Relaxed structures from a DFT study of GaMe3 adsorbed on hydroxylated α-Al2O3(0001), with 5.1 terminal OH and 5.1 bridging OH per nm²

They can include metastable forms and reference structures, such as a clean host or a free molecule. Learned potentials proposed many of the starting structures, and made any amorphous part.

A slab (Al56C3GaH37O98), relaxed in r2SCAN+rVV10 with the first 56 atoms held:
195
Lattice="12.5758 0 0 -6.2879 10.891 0 0 0 33" pbc="T T F"
H 12.078 0.426 5.001
H 7.579 1.984 5.002
H 3.086 3.545 5.004
H -1.402 5.098 5.001
H 6.686 6.653 5.001
H 2.189 8.203 5
H -2.3 9.76 5
O 7.993 1.371 5.608
O 3.509 2.935 5.607
O -0.982 4.489 5.608
O 7.103 6.043 5.608
O 2.608 7.595 5.608
O -1.886 9.149 5.608
O 6.199 10.703 5.608
H 1.772 1.181 7.071
H 9.855 2.739 7.071
H 5.361 4.297 7.069
H 0.868 5.855 7.068
H -3.622 7.409 7.069
H 4.464 8.963 7.069
H -0.028 10.52 7.068
Al 7.934 1.521 7.303
Al 3.443 3.078 7.303
Al -1.048 4.633 7.303
Al 7.036 6.189 7.303
Al 2.545 7.744 7.303
Al -1.947 9.3 7.302
Al 6.138 10.855 7.303
O 1.209 1.086 7.858
O 9.293 2.642 7.858
O 4.803 4.198 7.859
O 0.311 5.755 7.858
O -4.18 7.31 7.858
O 3.904 8.866 7.857
O -0.588 10.422 7.856
O 10.981 0.625 8.012
O 3.784 1.529 8.037
O 6.489 2.181 8.012
O -0.707 3.085 8.038
O 1.997 3.737 8.011
O 7.378 4.64 8.038
O -2.493 5.293 8.012
O 2.887 6.196 8.038
O 5.591 6.848 8.012
O -1.605 7.752 8.038
O 1.1 8.405 8.012
O 6.479 9.307 8.038
O -3.392 9.96 8.012
O 1.988 10.864 8.038
Al 5.336 1.127 8.858
Al 0.845 2.683 8.858
Al 8.929 4.239 8.858
Al 4.438 5.795 8.858
Al -0.054 7.351 8.858
Al -4.545 8.906 8.858
Al 3.539 10.462 8.858
Al 2.733 0.52 9.203
Al 10.815 2.076 9.201
Al 6.325 3.634 9.204
Al 1.833 5.188 9.202
Al -2.658 6.744 9.202
Al 5.428 8.299 9.205
Al 0.936 9.856 9.202
O 4.305 0.079 10.095
O 6.745 0.549 10.126
O 9.607 0.963 10.139
O -0.189 1.635 10.094
O 2.254 2.105 10.124
O 5.114 2.522 10.139
O 7.896 3.192 10.098
O 10.337 3.658 10.124
O 0.624 4.076 10.139
O 3.406 4.751 10.099
O 5.849 5.221 10.136
O 8.709 5.631 10.14
O -1.082 6.301 10.094
O 1.361 6.77 10.131
O 4.219 7.187 10.15
O 6.997 7.857 10.101
O -3.137 8.328 10.128
O -0.27 8.744 10.137
O 2.51 9.412 10.101
O 4.947 9.882 10.129
O -4.766 10.298 10.139
Al 12.561 0.007 10.95
Al 3.575 3.118 10.948
Al 8.069 1.56 10.952
Al -0.916 4.67 10.95
Al 7.176 6.229 10.964
Al 2.679 7.783 10.961
Al -1.811 9.336 10.953
Al 5.403 1.03 11.46
Al 0.913 2.587 11.459
Al 8.995 4.142 11.46
Al 4.51 5.702 11.466
Al 0.019 7.252 11.459
Al -4.476 8.813 11.466
Al 3.608 10.363 11.462
O 8.358 0.07 12.271
O 11.215 0.488 12.286
O 1.081 0.959 12.309
O 3.864 1.62 12.274
O 6.727 2.043 12.283
O 9.167 2.511 12.316
O -0.627 3.181 12.273
O 2.237 3.601 12.281
O 4.681 4.072 12.321
O 7.458 4.743 12.28
O -2.252 5.151 12.276
O 0.193 5.623 12.32
O 2.977 6.295 12.301
O 5.828 6.719 12.32
O 8.271 7.177 12.316
O -1.516 7.852 12.26
O 1.345 8.261 12.288
O 3.782 8.731 12.336
O 6.551 9.403 12.271
O -3.149 9.828 12.289
O -0.709 10.291 12.312
Al 2.651 0.512 13.232
Al 10.736 2.073 13.218
Al 6.255 3.623 13.222
Al 1.754 5.181 13.224
Al -2.722 6.73 13.209
Al 5.353 8.304 13.231
Al 0.861 9.851 13.205
Al 3.641 3.012 13.537
Al -0.847 4.571 13.55
Al 6.325 10.807 13.539
Al 8.131 1.462 13.55
Al 7.255 6.148 13.571
Al 2.745 7.69 13.572
Al -1.731 9.248 13.551
O -4.714 10.402 14.344
O 6.973 0.408 14.396
O 9.682 1.062 14.376
O 2.49 1.97 14.396
O 5.184 2.617 14.367
O -2.002 3.523 14.406
O 0.703 4.166 14.379
O 6.099 5.086 14.416
O 8.797 5.714 14.375
O 1.595 6.642 14.438
O 4.304 7.285 14.438
O -2.886 8.17 14.363
O -0.177 8.83 14.365
O 5.179 9.751 14.409
O 3.264 4.611 14.547
O -1.221 6.162 14.526
O -0.322 1.507 14.558
O 7.761 3.049 14.558
O 6.945 7.753 14.635
O 2.384 9.291 14.56
O -2.105 10.803 14.621
Al 5.526 1.071 15.118
Al 1.046 2.616 15.116
Al 9.124 4.17 15.119
Al 4.633 5.703 15.081
Al 0.119 7.28 15.118
Al -4.258 8.916 15.12
Al 3.734 10.414 15.123
H 2.71 4.5 15.338
H -1.738 6.055 15.343
H 1.787 9.228 15.323
H 11.701 1.408 15.351
H 7.241 2.907 15.369
H 6.365 7.671 15.412
H -2.599 10.557 15.45
O -3.691 9.514 16.637
O 5.612 1.378 16.794
O 1.007 2.748 16.812
O 8.997 4.285 16.81
O 4.573 5.534 16.82
O -0.222 7.299 16.782
H 5.736 8.703 16.806
O 3.655 10.58 16.814
H 2.52 7.734 17.144
H 4.948 4.723 17.182
H -3.163 8.967 17.222
H 6.023 0.798 17.433
H 1.43 2.117 17.393
H 9.437 3.712 17.436
H 6.899 7.467 17.413
H 3.958 9.92 17.437
H 0.415 7.181 17.486
C 6.043 8.102 17.672
C 2.728 7.537 18.2
Ga 4.603 6.934 18.391
H 6.421 8.818 18.405
H 2.075 6.727 18.538
H 2.476 8.436 18.766
H 6.069 5.227 19.642
C 5.099 5.694 19.833
H 4.356 4.903 19.956
H 5.178 6.215 20.79

A slab (Al56C3GaH37O98), relaxed in r2SCAN+rVV10 with the first 56 atoms held:
195
Lattice="12.5758 0 0 -6.2879 10.891 0 0 0 33" pbc="T T F"
H 12.078 0.426 5.001
H 7.579 1.984 5.002
H 3.086 3.545 5.004
H -1.402 5.098 5.001
H 6.686 6.653 5.001
H 2.189 8.203 5
H -2.3 9.76 5
O 7.993 1.371 5.608
O 3.509 2.935 5.607
O -0.982 4.489 5.608
O 7.103 6.043 5.608
O 2.608 7.595 5.608
O -1.886 9.149 5.608
O 6.199 10.703 5.608
H 1.772 1.181 7.071
H 9.855 2.739 7.071
H 5.361 4.297 7.069
H 0.868 5.855 7.068
H -3.622 7.409 7.069
H 4.464 8.963 7.069
H -0.028 10.52 7.068
Al 7.934 1.521 7.303
Al 3.443 3.078 7.303
Al -1.048 4.633 7.303
Al 7.036 6.189 7.303
Al 2.545 7.744 7.303
Al -1.947 9.3 7.302
Al 6.138 10.855 7.303
O 1.209 1.086 7.858
O 9.293 2.642 7.858
O 4.803 4.198 7.859
O 0.311 5.755 7.858
O -4.18 7.31 7.858
O 3.904 8.866 7.857
O -0.588 10.422 7.856
O 10.981 0.625 8.012
O 3.784 1.529 8.037
O 6.489 2.181 8.012
O -0.707 3.085 8.038
O 1.997 3.737 8.011
O 7.378 4.64 8.038
O -2.493 5.293 8.012
O 2.887 6.196 8.038
O 5.591 6.848 8.012
O -1.605 7.752 8.038
O 1.1 8.405 8.012
O 6.479 9.307 8.038
O -3.392 9.96 8.012
O 1.988 10.864 8.038
Al 5.336 1.127 8.858
Al 0.845 2.683 8.858
Al 8.929 4.239 8.858
Al 4.438 5.795 8.858
Al -0.054 7.351 8.858
Al -4.545 8.906 8.858
Al 3.539 10.462 8.858
Al 2.733 0.52 9.203
Al 10.816 2.076 9.201
Al 6.325 3.634 9.204
Al 1.833 5.188 9.202
Al -2.657 6.744 9.202
Al 5.428 8.299 9.205
Al 0.936 9.856 9.202
O 4.305 0.079 10.095
O 6.745 0.549 10.126
O 9.607 0.963 10.139
O -0.189 1.636 10.094
O 2.254 2.105 10.124
O 5.114 2.522 10.139
O 7.896 3.192 10.098
O 10.337 3.658 10.124
O 0.624 4.076 10.139
O 3.406 4.751 10.099
O 5.849 5.221 10.136
O 8.709 5.631 10.14
O -1.082 6.301 10.094
O 1.361 6.77 10.131
O 4.219 7.187 10.15
O 6.997 7.857 10.101
O -3.137 8.328 10.128
O -0.27 8.744 10.137
O 2.51 9.412 10.101
O 4.947 9.882 10.129
O -4.766 10.298 10.139
Al 12.561 0.007 10.95
Al 3.575 3.118 10.949
Al 8.069 1.56 10.952
Al -0.916 4.67 10.95
Al 7.176 6.229 10.964
Al 2.679 7.783 10.962
Al -1.811 9.336 10.953
Al 5.403 1.03 11.46
Al 0.913 2.587 11.46
Al 8.995 4.142 11.46
Al 4.51 5.702 11.466
Al 0.019 7.252 11.459
Al -4.476 8.813 11.466
Al 3.608 10.363 11.462
O 8.358 0.069 12.271
O 11.215 0.488 12.286
O 1.081 0.959 12.309
O 3.864 1.62 12.274
O 6.727 2.043 12.283
O 9.168 2.511 12.316
O -0.627 3.181 12.273
O 2.238 3.601 12.282
O 4.682 4.072 12.322
O 7.458 4.743 12.28
O -2.252 5.151 12.276
O 0.193 5.623 12.32
O 2.977 6.295 12.301
O 5.828 6.72 12.32
O 8.271 7.177 12.316
O -1.516 7.852 12.26
O 1.345 8.261 12.288
O 3.782 8.731 12.336
O 6.551 9.403 12.271
O -3.149 9.828 12.289
O -0.708 10.291 12.312
Al 2.651 0.512 13.232
Al 10.736 2.073 13.218
Al 6.256 3.623 13.222
Al 1.755 5.181 13.225
Al -2.722 6.73 13.209
Al 5.353 8.304 13.232
Al 0.861 9.851 13.205
Al 3.641 3.013 13.537
Al -0.846 4.571 13.55
Al 6.325 10.807 13.539
Al 8.131 1.462 13.55
Al 7.255 6.148 13.571
Al 2.745 7.69 13.572
Al -1.731 9.248 13.55
O -4.714 10.402 14.344
O 6.974 0.408 14.395
O 9.682 1.062 14.375
O 2.49 1.97 14.396
O 5.184 2.617 14.367
O -2.002 3.523 14.406
O 0.703 4.166 14.379
O 6.1 5.086 14.416
O 8.797 5.714 14.375
O 1.595 6.642 14.438
O 4.305 7.285 14.439
O -2.885 8.17 14.363
O -0.177 8.83 14.364
O 5.18 9.751 14.41
O 3.265 4.611 14.548
O -1.221 6.162 14.526
O -0.322 1.506 14.558
O 7.761 3.048 14.558
O 6.945 7.753 14.636
O 2.384 9.29 14.561
O -2.104 10.803 14.621
Al 5.527 1.071 15.118
Al 1.046 2.616 15.116
Al 9.124 4.17 15.119
Al 4.634 5.703 15.082
Al 0.119 7.281 15.118
Al -4.258 8.916 15.12
Al 3.734 10.414 15.123
H 2.711 4.5 15.34
H -1.738 6.055 15.343
H 1.787 9.228 15.324
H 11.702 1.407 15.351
H 7.241 2.907 15.369
H 6.365 7.671 15.413
H -2.599 10.556 15.45
O -3.69 9.516 16.636
O 5.614 1.379 16.794
O 1.006 2.747 16.812
O 8.998 4.285 16.81
O 4.578 5.536 16.822
O -0.22 7.301 16.782
H 5.739 8.706 16.805
O 3.654 10.581 16.813
H 2.524 7.721 17.132
H 4.96 4.728 17.183
H -3.163 8.969 17.222
H 6.025 0.799 17.433
H 1.43 2.117 17.393
H 9.438 3.712 17.436
H 6.901 7.472 17.412
H 3.957 9.921 17.437
H 0.416 7.177 17.485
C 6.045 8.107 17.671
C 2.729 7.537 18.191
Ga 4.605 6.939 18.391
H 6.424 8.824 18.403
H 2.077 6.729 18.537
H 2.474 8.442 18.746
H 6.078 5.242 19.647
C 5.107 5.706 19.837
H 4.367 4.912 19.965
H 5.184 6.232 20.791

A slab (Al56C3GaH37O98), relaxed in r2SCAN+rVV10 with the first 56 atoms held:
195
Lattice="12.5758 0 0 -6.2879 10.891 0 0 0 33" pbc="T T F"
H 12.078 0.426 5.001
H 7.579 1.984 5.002
H 3.086 3.545 5.004
H -1.402 5.098 5.001
H 6.686 6.653 5.001
H 2.189 8.203 5
H -2.3 9.76 5
O 7.993 1.371 5.608
O 3.509 2.935 5.607
O -0.982 4.489 5.608
O 7.103 6.043 5.608
O 2.608 7.595 5.608
O -1.886 9.149 5.608
O 6.199 10.703 5.608
H 1.772 1.181 7.071
H 9.855 2.739 7.071
H 5.361 4.297 7.069
H 0.868 5.855 7.068
H -3.622 7.409 7.069
H 4.464 8.963 7.069
H -0.028 10.52 7.068
Al 7.934 1.521 7.303
Al 3.443 3.078 7.303
Al -1.048 4.633 7.303
Al 7.036 6.189 7.303
Al 2.545 7.744 7.303
Al -1.947 9.3 7.302
Al 6.138 10.855 7.303
O 1.209 1.086 7.858
O 9.293 2.642 7.858
O 4.803 4.198 7.859
O 0.311 5.755 7.858
O -4.18 7.31 7.858
O 3.904 8.866 7.857
O -0.588 10.422 7.856
O 10.981 0.625 8.012
O 3.784 1.529 8.037
O 6.489 2.181 8.012
O -0.707 3.085 8.038
O 1.997 3.737 8.011
O 7.378 4.64 8.038
O -2.493 5.293 8.012
O 2.887 6.196 8.038
O 5.591 6.848 8.012
O -1.605 7.752 8.038
O 1.1 8.405 8.012
O 6.479 9.307 8.038
O -3.392 9.96 8.012
O 1.988 10.864 8.038
Al 5.336 1.127 8.858
Al 0.845 2.683 8.858
Al 8.929 4.239 8.858
Al 4.438 5.795 8.858
Al -0.054 7.351 8.858
Al -4.545 8.906 8.858
Al 3.539 10.462 8.858
Al 2.732 0.52 9.202
Al 10.817 2.076 9.202
Al 6.325 3.632 9.203
Al 1.835 5.189 9.202
Al -2.658 6.744 9.202
Al 5.427 8.3 9.203
Al 0.935 9.857 9.203
O 4.305 0.081 10.097
O 6.746 0.551 10.131
O 9.605 0.965 10.141
O -0.186 1.635 10.093
O 2.257 2.105 10.128
O 5.117 2.521 10.144
O 7.896 3.192 10.101
O 10.338 3.66 10.127
O 0.627 4.077 10.137
O 3.408 4.746 10.1
O 5.849 5.215 10.132
O 8.708 5.63 10.143
O -1.086 6.303 10.098
O 1.356 6.773 10.129
O 4.218 7.187 10.141
O 6.999 7.856 10.098
O -3.136 8.324 10.126
O -0.276 8.743 10.141
O 2.505 9.416 10.099
O 4.946 9.883 10.124
O -4.766 10.299 10.134
Al 12.561 0.004 10.946
Al -0.912 4.671 10.948
Al 8.069 1.562 10.959
Al 3.579 3.115 10.96
Al 7.171 6.228 10.957
Al 2.679 7.784 10.956
Al -1.816 9.341 10.953
Al 5.406 1.031 11.465
Al 0.92 2.585 11.459
Al 8.998 4.145 11.461
Al 4.506 5.698 11.462
Al 0.015 7.258 11.463
Al -4.476 8.807 11.461
Al 3.604 10.366 11.46
O 8.354 0.074 12.283
O 11.219 0.487 12.276
O 1.089 0.956 12.31
O 3.871 1.631 12.282
O 6.73 2.049 12.301
O 9.17 2.516 12.322
O -0.62 3.184 12.264
O 2.241 3.601 12.289
O 4.681 4.07 12.329
O 7.462 4.737 12.289
O -2.256 5.156 12.293
O 0.192 5.625 12.315
O 2.969 6.297 12.276
O 5.83 6.709 12.291
O 8.272 7.174 12.325
O -1.524 7.846 12.28
O 1.338 8.27 12.292
O 3.777 8.737 12.317
O 6.556 9.403 12.263
O -3.153 9.817 12.273
O -0.707 10.29 12.318
Al 2.661 0.509 13.227
Al 10.75 2.062 13.205
Al 6.247 3.63 13.224
Al 1.766 5.185 13.217
Al -2.732 6.74 13.231
Al 5.35 8.296 13.213
Al 0.855 9.854 13.229
Al -0.83 4.58 13.537
Al 6.341 10.797 13.538
Al 8.136 1.467 13.562
Al 3.651 3.02 13.566
Al 7.234 6.139 13.56
Al 2.745 7.696 13.555
Al -1.75 9.238 13.551
O 6.978 0.429 14.428
O 9.689 1.063 14.373
O 2.491 1.976 14.413
O 5.21 2.613 14.401
O -1.972 3.514 14.384
O 0.711 4.173 14.377
O 6.089 5.081 14.419
O 8.78 5.726 14.404
O 1.597 6.639 14.406
O 4.297 7.286 14.374
O -2.909 8.193 14.412
O -0.196 8.837 14.384
O 5.183 9.748 14.391
O -4.695 10.396 14.354
O -0.316 1.496 14.539
O -1.217 6.17 14.549
O -2.142 10.827 14.5
O 7.799 3.067 14.606
O 3.287 4.62 14.57
O 6.873 7.731 14.563
O 2.382 9.293 14.575
Al 5.495 1.036 15.118
Al 1.035 2.619 15.11
Al 9.172 4.176 15.075
Al 4.642 5.748 15.125
Al 0.147 7.288 15.119
Al -4.351 8.872 15.127
Al 3.75 10.412 15.118
H 11.726 1.376 15.343
H 6.305 7.656 15.348
H 7.216 2.966 15.378
H 2.721 4.522 15.353
H -1.738 6.064 15.364
H 1.814 9.205 15.359
H -2.597 10.722 15.358
O 5.064 0.765 16.739
O 0.861 2.747 16.801
O 9.489 4.263 16.794
O 4.575 5.91 16.816
O 0.037 7.338 16.813
O -4.493 9.113 16.796
O 3.735 10.613 16.807
H 6.28 3.574 16.929
H 10.259 3.758 17.08
H 1.228 2.119 17.422
H 5.07 5.391 17.449
H 0.516 6.766 17.411
H 4.153 10.02 17.429
H 5.418 1.219 17.5
H 7.324 2.225 17.49
H 7.394 6.593 17.509
H -4.285 8.481 17.484
C 6.843 3.167 17.78
C 7.879 6.319 18.45
H 6.099 2.925 18.547
Ga 8.254 4.386 18.487
H -3.749 6.859 18.539
H 7.227 6.647 19.262
H 9.803 2.591 19.488
C 9.509 3.603 19.78
H -2.163 4.208 19.878
H 9.059 3.532 20.773

A slab (Al56C3GaH37O98), relaxed in r2SCAN+rVV10 with the first 56 atoms held:
195
Lattice="12.5758 0 0 -6.2879 10.891 0 0 0 33" pbc="T T F"
H 12.078 0.426 5.001
H 7.579 1.984 5.002
H 3.086 3.545 5.004
H -1.402 5.098 5.001
H 6.686 6.653 5.001
H 2.189 8.203 5
H -2.3 9.76 5
O 7.993 1.371 5.608
O 3.509 2.935 5.607
O -0.982 4.489 5.608
O 7.103 6.043 5.608
O 2.608 7.595 5.608
O -1.886 9.149 5.608
O 6.199 10.703 5.608
H 1.772 1.181 7.071
H 9.855 2.739 7.071
H 5.361 4.297 7.069
H 0.868 5.855 7.068
H -3.622 7.409 7.069
H 4.464 8.963 7.069
H -0.028 10.52 7.068
Al 7.934 1.521 7.303
Al 3.443 3.078 7.303
Al -1.048 4.633 7.303
Al 7.036 6.189 7.303
Al 2.545 7.744 7.303
Al -1.947 9.3 7.302
Al 6.138 10.855 7.303
O 1.209 1.086 7.858
O 9.293 2.642 7.858
O 4.803 4.198 7.859
O 0.311 5.755 7.858
O -4.18 7.31 7.858
O 3.904 8.866 7.857
O -0.588 10.422 7.856
O 10.981 0.625 8.012
O 3.784 1.529 8.037
O 6.489 2.181 8.012
O -0.707 3.085 8.038
O 1.997 3.737 8.011
O 7.378 4.64 8.038
O -2.493 5.293 8.012
O 2.887 6.196 8.038
O 5.591 6.848 8.012
O -1.605 7.752 8.038
O 1.1 8.405 8.012
O 6.479 9.307 8.038
O -3.392 9.96 8.012
O 1.988 10.864 8.038
Al 5.336 1.127 8.858
Al 0.845 2.683 8.858
Al 8.929 4.239 8.858
Al 4.438 5.795 8.858
Al -0.054 7.351 8.858
Al -4.545 8.906 8.858
Al 3.539 10.462 8.858
Al 2.732 0.52 9.201
Al 10.817 2.076 9.204
Al 6.326 3.632 9.203
Al 1.833 5.189 9.202
Al -2.658 6.744 9.202
Al 5.426 8.301 9.204
Al 0.936 9.856 9.202
O 4.305 0.079 10.092
O 6.748 0.549 10.128
O 9.609 0.965 10.144
O -0.188 1.636 10.101
O 2.253 2.104 10.127
O 5.118 2.521 10.137
O 7.9 3.191 10.1
O 10.34 3.659 10.132
O 0.624 4.074 10.143
O 3.405 4.746 10.098
O 5.848 5.217 10.129
O 8.709 5.631 10.141
O -1.085 6.3 10.098
O 1.355 6.768 10.126
O 4.216 7.187 10.141
O 6.997 7.86 10.099
O -3.138 8.327 10.124
O -0.274 8.743 10.134
O 2.509 9.416 10.097
O 4.95 9.886 10.132
O -4.768 10.3 10.141
Al 3.579 3.115 10.948
Al -1.811 9.339 10.946
Al 12.561 0.007 10.959
Al 8.07 1.559 10.96
Al -0.914 4.672 10.957
Al 7.17 6.228 10.956
Al 2.676 7.785 10.954
Al 5.412 1.029 11.459
Al 0.913 2.589 11.461
Al 8.998 4.143 11.462
Al 4.507 5.702 11.463
Al 0.016 7.251 11.461
Al -4.481 8.81 11.46
Al 3.61 10.366 11.465
O 8.363 0.075 12.283
O 11.221 0.493 12.301
O 1.085 0.96 12.322
O 3.872 1.628 12.263
O 6.733 2.046 12.289
O 9.173 2.514 12.329
O -0.622 3.181 12.289
O 2.235 3.6 12.293
O 4.684 4.069 12.315
O 7.46 4.741 12.276
O -2.254 5.153 12.29
O 0.188 5.619 12.325
O 2.967 6.29 12.28
O 5.829 6.715 12.293
O 8.268 7.181 12.317
O -1.528 7.847 12.263
O 1.339 8.261 12.274
O 3.784 8.734 12.318
O 6.557 9.409 12.283
O -3.153 9.822 12.276
O -0.707 10.291 12.31
Al 2.665 0.506 13.205
Al 10.739 2.074 13.224
Al 6.258 3.629 13.217
Al 1.76 5.184 13.231
Al -2.734 6.74 13.213
Al 5.347 8.298 13.229
Al 0.865 9.844 13.227
Al 3.661 3.024 13.537
Al -1.744 9.241 13.538
Al 8.142 1.464 13.566
Al -0.85 4.583 13.56
Al 7.237 6.14 13.555
Al 2.742 7.682 13.551
Al -6.237 10.802 13.562
O 6.982 0.421 14.413
O 9.701 1.058 14.401
O 2.52 1.958 14.383
O 5.202 2.617 14.377
O -1.996 3.525 14.419
O 0.696 4.17 14.404
O 6.088 5.083 14.406
O 8.788 5.73 14.375
O 1.583 6.637 14.412
O 4.295 7.281 14.384
O -2.901 8.192 14.392
O -0.203 8.84 14.354
O 5.182 9.764 14.428
O -4.683 10.398 14.373
O 3.274 4.614 14.549
O 2.349 9.271 14.5
O -2.113 10.831 14.539
O -0.285 1.512 14.606
O 7.779 3.064 14.57
O -1.211 6.175 14.563
O 6.873 7.737 14.575
Al 5.527 1.063 15.11
Al 1.088 2.62 15.075
Al 9.133 4.192 15.125
Al 4.638 5.732 15.119
Al 0.141 7.316 15.127
Al -4.334 8.856 15.118
Al 3.698 10.371 15.118
H -1.779 6.099 15.348
H -2.646 10.711 15.343
H 11.708 1.41 15.378
H 7.213 2.967 15.353
H 2.754 4.508 15.364
H 6.305 7.649 15.359
H 1.894 9.166 15.358
O 3.267 10.099 16.739
O 5.352 1.192 16.801
O 1.407 2.708 16.794
O 9.067 4.354 16.816
O 4.528 5.781 16.813
O -0.002 7.556 16.796
O -4.35 9.057 16.807
H 10.772 2.018 16.929
H 2.178 2.203 17.078
H 5.719 0.563 17.422
H 9.561 3.835 17.449
H 5.006 5.21 17.411
H -3.931 8.464 17.429
H 11.818 0.669 17.487
H -0.69 5.037 17.511
H 0.205 6.924 17.484
H 3.623 10.553 17.5
C 11.336 1.61 17.778
C -0.2 4.762 18.45
H 10.594 1.368 18.546
Ga 0.172 2.829 18.486
H 0.749 5.3 18.533
H -0.847 5.093 19.265
H 1.72 1.033 19.485
C 1.426 2.044 19.779
H 2.33 2.65 19.879
H 0.976 1.972 20.772

A slab (Al56C3GaH37O98), relaxed in r2SCAN+rVV10 with the first 56 atoms held:
195
Lattice="12.5758 0 0 -6.2879 10.891 0 0 0 33" pbc="T T F"
H 12.078 0.426 5.001
H 7.579 1.984 5.002
H 3.086 3.545 5.004
H -1.402 5.098 5.001
H 6.686 6.653 5.001
H 2.189 8.203 5
H -2.3 9.76 5
O 7.993 1.371 5.608
O 3.509 2.935 5.607
O -0.982 4.489 5.608
O 7.103 6.043 5.608
O 2.608 7.595 5.608
O -1.886 9.149 5.608
O 6.199 10.703 5.608
H 1.772 1.181 7.071
H 9.855 2.739 7.071
H 5.361 4.297 7.069
H 0.868 5.855 7.068
H -3.622 7.409 7.069
H 4.464 8.963 7.069
H -0.028 10.52 7.068
Al 7.934 1.521 7.303
Al 3.443 3.078 7.303
Al -1.048 4.633 7.303
Al 7.036 6.189 7.303
Al 2.545 7.744 7.303
Al -1.947 9.3 7.302
Al 6.138 10.855 7.303
O 1.209 1.086 7.858
O 9.293 2.642 7.858
O 4.803 4.198 7.859
O 0.311 5.755 7.858
O -4.18 7.31 7.858
O 3.904 8.866 7.857
O -0.588 10.422 7.856
O 10.981 0.625 8.012
O 3.784 1.529 8.037
O 6.489 2.181 8.012
O -0.707 3.085 8.038
O 1.997 3.737 8.011
O 7.378 4.64 8.038
O -2.493 5.293 8.012
O 2.887 6.196 8.038
O 5.591 6.848 8.012
O -1.605 7.752 8.038
O 1.1 8.405 8.012
O 6.479 9.307 8.038
O -3.392 9.96 8.012
O 1.988 10.864 8.038
Al 5.336 1.127 8.858
Al 0.845 2.683 8.858
Al 8.929 4.239 8.858
Al 4.438 5.795 8.858
Al -0.054 7.351 8.858
Al -4.545 8.906 8.858
Al 3.539 10.462 8.858
Al 2.732 0.522 9.202
Al 10.816 2.077 9.201
Al 6.324 3.632 9.204
Al 1.837 5.186 9.205
Al -2.659 6.744 9.201
Al 5.426 8.3 9.203
Al 0.935 9.857 9.201
O 4.303 0.082 10.094
O 6.747 0.551 10.126
O 9.607 0.962 10.136
O -0.187 1.636 10.099
O 2.254 2.105 10.131
O 5.117 2.522 10.144
O 7.895 3.193 10.097
O 10.338 3.662 10.125
O 0.626 4.077 10.14
O 3.41 4.743 10.107
O 5.847 5.214 10.133
O 8.707 5.633 10.141
O -1.086 6.303 10.097
O 1.357 6.77 10.127
O 4.219 7.187 10.139
O 6.997 7.859 10.101
O -3.137 8.327 10.123
O -0.274 8.741 10.135
O 2.508 9.414 10.097
O 4.95 9.884 10.129
O -4.769 10.3 10.14
Al 8.069 1.563 10.948
Al -0.916 4.671 10.949
Al 2.682 7.781 10.948
Al -1.813 9.342 10.944
Al 12.559 0.007 10.956
Al 3.581 3.11 10.972
Al 7.169 6.227 10.957
Al 5.407 1.034 11.467
Al 0.919 2.588 11.462
Al 8.991 4.147 11.461
Al 4.514 5.685 11.473
Al 0.013 7.256 11.457
Al -4.479 8.813 11.458
Al 3.607 10.367 11.457
O 8.357 0.071 12.274
O 11.219 0.488 12.289
O 1.089 0.958 12.324
O 3.868 1.64 12.274
O 6.722 2.04 12.301
O 9.174 2.506 12.293
O -0.622 3.187 12.27
O 2.239 3.6 12.297
O 7.457 4.741 12.284
O -2.256 5.16 12.288
O 0.188 5.627 12.318
O 2.971 6.291 12.275
O 5.829 6.713 12.292
O 8.27 7.186 12.319
O -1.525 7.852 12.273
O 1.339 8.264 12.284
O 3.782 8.74 12.318
O 6.56 9.41 12.287
O -3.157 9.824 12.274
O -0.704 10.283 12.293
O 4.691 4.059 12.36
Al 2.675 0.52 13.214
Al 10.736 2.077 13.199
Al 1.762 5.18 13.209
Al -2.735 6.75 13.215
Al 5.35 8.299 13.223
Al 0.855 9.853 13.209
Al 6.266 3.609 13.287
Al 8.123 1.473 13.538
Al -0.845 4.583 13.546
Al 2.744 7.688 13.541
Al -1.744 9.266 13.535
Al 3.666 3.007 13.588
Al 7.234 6.134 13.55
Al -6.231 10.805 13.559
O 6.986 0.393 14.412
O 9.678 1.075 14.374
O 2.482 1.973 14.42
O -1.994 3.526 14.39
O 0.704 4.182 14.384
O 6.086 5.092 14.428
O 8.788 5.748 14.382
O 1.595 6.634 14.404
O 4.29 7.295 14.373
O -2.889 8.212 14.408
O -0.201 8.841 14.372
O 5.182 9.764 14.428
O -4.678 10.402 14.392
O 4.196 0.001 14.458
O 5.181 2.58 14.469
O 7.782 3.084 14.5
O 2.377 9.274 14.548
O -0.32 1.51 14.552
O 3.287 4.621 14.587
O -1.212 6.172 14.569
O 6.865 7.735 14.556
Al 1.032 2.63 15.109
Al 9.126 4.185 15.081
Al 4.64 5.759 15.119
Al 0.146 7.295 15.101
Al -4.345 8.847 15.115
Al 3.714 10.413 15.096
H -2.677 10.769 15.219
Al 5.625 1.065 15.303
H 11.678 1.429 15.328
H 2.689 4.549 15.349
H -1.779 6.062 15.35
H 1.822 9.172 15.338
H 7.321 2.837 15.372
H 6.327 7.624 15.358
O 6.847 1.985 16.533
H -1.059 9.978 16.555
H 7.66 1.478 16.681
O 0.929 2.761 16.81
O 9.151 4.309 16.788
O 4.616 5.988 16.811
O 0.112 7.49 16.799
O -4.455 8.938 16.818
O 3.488 10.61 16.785
C 4.852 0.004 17.035
H -2.531 10.862 17.021
H 3.904 3.294 17.343
H 9.719 3.754 17.321
H 1.299 2.114 17.408
H 5.042 5.384 17.416
H 0.527 6.873 17.401
H -4.049 8.288 17.39
H 3.823 10 17.442
Ga 5.758 1.71 18.137
H -1.204 10.607 18.075
C 4.287 2.97 18.311
H 3.467 2.481 18.843
H 4.563 3.848 18.898
H 7.677 0.271 18.989
C 7.032 1.025 19.443
H 7.663 1.834 19.814
H 6.53 0.574 20.301
